With optPBE-vdW, we obtain for HfCuSn [P4/nmm] a formation energy of -0.17 eV per atom. Calculations on Ti2Ag2NiCuZn2 [P-4m2] with HSEsol+SOC yield a calculated band gap of 0.00 eV. Calculations on Ba2BiI [R-3m] with SCAN0 yield a calculated smallest direct gap of 2.360 eV. Calculations on antifluorite Mg2C ((110) in-plane biaxial strain of +1.5%) with r²SCAN yield a volume of 13.6 Å³ per atom. Calculations on Cu2MnI4 [I-42m] with r²SCAN yield a mean electron effective mass of 2.38 electron masses. With r²SCAN, we obtain for SrAuGe3 [I4mm] (remark: without LO-TO splitting) a highest zone-center phonon frequency of 211 cm⁻¹. Calculations on VTiCN [R3m] (under 7.5 GPa pressure) with PBEsol+DMFT yield a calculated band gap of 0.00 eV. With r²SCAN, we obtain for ordered Cs0.5Rb1.5PdTe2 [C2] a volume of 36.5 Å³ per atom. With r²SCAN+D3(BJ), we obtain for Cs5H4F [R-3m] (remark: doubtful) a mean electron effective mass of 0.60 electron masses. With PET-OMat-S (machine-learned potential), we obtain for SrCa3S4 [P4/mmm] (+1.5% uniaxial strain along [110]) a volume of 24.8 Å³ per atom. Calculations on Ti2N2S [P-3m1] (on the lattice of Hf2N2S) with HLE17 yield a density of states within about 0.2 eV of the Fermi level of 0.091 states/eV per atom. With AM05, we obtain for RbLiGeF6 [P312] (strained +2.4% in shear between [0001] and [1-100]) a calculated band gap of 6.49 eV.